Relaxed structures from a DFT study of a free-standing (100) film of 8 cation layers cut from anatase (I41/amd) TiO2; 2×1 cell, with 10 H2O taken up on each face per 72 Å² cell

They can include metastable forms, forms that only their symmetry keeps from distorting, and reference structures, such as a clean host or a free molecule. Many lattices were held, and may come from another functional. Learned potentials proposed many of the starting structures, and made any amorphous part.

A film (40 H, 84 O and 32 Ti atoms), relaxed in r2SCAN+rVV10:
156
Lattice="7.5494 0 0 0 9.5298 0 0 0 35.7" pbc="T T F"
H 3.484 2.278 6.992
H 5.301 7.412 7.229
O 3.694 2.16 7.92
O 0.094 4.086 8.11
O 4.979 7.186 8.105
O 1.771 8.222 8.228
H 6.929 3.498 8.443
H 2.85 2.335 8.468
H 0.863 3.653 8.539
H 4.689 8.032 8.517
H 1.822 7.337 8.636
H 0.968 8.668 8.596
H 3.88 0.643 8.773
H 5.072 2.495 8.846
H 2.923 8.91 8.896
H 7.257 5.305 9.019
H 3.496 5.886 8.952
H 6.766 0.69 9.149
H 6.152 6.456 9.059
H 1.109 1.651 9.227
O 3.786 9.338 9.286
O 7.493 0.113 9.446
O 1.701 2.405 9.431
O 5.87 2.453 9.415
O 2.773 6.032 9.578
O 6.791 5.966 9.627
H 3.169 6.639 10.263
H 2.231 4.907 10.612
H 6.058 4.981 10.667
H 7.398 6.971 10.652
O 3.795 2.032 11.267
Ti 5.669 2.401 11.286
Ti 0.004 0.038 11.366
O 1.91 0.396 11.389
O 5.657 0.39 11.412
Ti 1.911 2.369 11.372
O 1.917 4.329 11.36
O 5.678 4.369 11.364
O 0.091 7.621 11.38
O 3.776 7.639 11.405
O 0.002 2.004 11.517
Ti 3.801 9.479 11.47
O 0.02 5.194 13.244
Ti 3.791 7.187 13.241
O 1.94 2.818 13.277
O 5.591 2.837 13.267
Ti 1.919 4.794 13.309
Ti 5.689 4.79 13.293
O 3.794 5.211 13.263
O 1.91 6.769 13.296
O 5.687 6.782 13.254
Ti 0.018 7.187 13.329
O 0.013 9.138 13.299
O 3.778 9.207 13.306
O 0.007 2.015 15.123
Ti 1.897 2.412 15.148
Ti 5.664 2.411 15.111
Ti 0.008 0.033 15.169
Ti 3.782 0.031 15.217
O 1.895 0.434 15.188
O 5.67 0.437 15.174
O 3.781 2.019 15.201
O 1.894 4.404 15.162
O 5.703 4.411 15.159
O 0.013 7.566 15.185
O 3.802 7.598 15.176
O 1.876 2.82 17.046
O 5.687 2.82 17.039
Ti 5.684 4.8 17.041
O 3.792 5.198 17.033
Ti 1.9 4.8 17.078
O 0.017 5.198 17.07
O 1.904 6.781 17.069
O 5.678 6.781 17.076
Ti 0.017 7.191 17.098
Ti 3.791 7.176 17.056
O 0.009 9.162 17.067
O 3.785 9.167 17.077
O 5.673 0.431 18.949
O 0.013 2.012 18.938
O 3.786 2.012 18.919
Ti 1.9 2.415 18.916
Ti 5.675 2.398 18.893
O 1.922 4.392 18.943
O 5.66 4.395 18.929
Ti 0.014 0.023 18.972
Ti 3.783 0.024 18.964
O 1.9 0.426 18.968
O 0.023 7.584 18.958
O 3.782 7.585 18.96
O 1.904 2.796 20.816
O 5.672 2.805 20.815
Ti 5.682 4.811 20.776
O 0.014 5.191 20.803
O 3.789 5.196 20.849
O 1.902 6.772 20.847
O 5.674 6.774 20.836
Ti 1.896 4.793 20.865
Ti 0.017 7.189 20.887
Ti 3.783 7.173 20.861
O 3.809 9.176 20.855
O 7.544 9.159 20.858
Ti 5.677 2.388 22.65
Ti 3.788 0.011 22.725
O 0.013 1.985 22.704
O 3.792 1.999 22.695
Ti 1.885 2.407 22.669
O 1.866 4.353 22.716
O 5.712 4.397 22.683
O 0.027 7.549 22.731
O 3.768 7.592 22.731
O 1.904 0.409 22.79
O 5.674 0.43 22.824
Ti 0.03 9.501 22.79
Ti 5.737 4.852 24.479
O 3.787 5.183 24.513
O 1.915 2.823 24.614
O 5.681 2.906 24.605
O 0.019 5.162 24.642
O 1.904 6.797 24.607
O 5.687 6.796 24.608
Ti 1.922 4.789 24.69
Ti 3.767 7.138 24.673
O 0.007 9.105 24.659
O 3.793 9.113 24.687
Ti 0.033 7.249 24.757
H 4.408 0.064 25.31
H 5.655 2.218 25.318
H 1.762 2.171 25.352
H 6.384 0.34 25.523
H 0.925 0.415 25.903
O 5.675 0.767 26.072
O 1.295 1.094 26.509
O 1.968 4.71 26.557
O 5.522 4.775 26.611
O 3.815 7.065 26.605
O 0.074 7.248 26.644
H 4.882 4.044 26.905
H 5.106 5.631 26.862
H 3.081 6.511 26.923
H 5.849 0.413 26.986
H 2.005 0.649 27.027
H 0.505 6.473 27.029
H 3.852 2.057 27.132
H 3.08 3.432 27.12
H 1.248 4.223 27.059
H 0.29 2.429 27.32
O 3.888 2.973 27.438
H 3.584 8.583 27.364
H 6.877 3.663 27.45
O 3.373 9.471 27.749
O 0.149 3.275 27.784
H 6.857 8.319 27.77
O 6.41 9.036 28.284
H 3.858 9.514 28.577
H 7.129 9.515 28.708
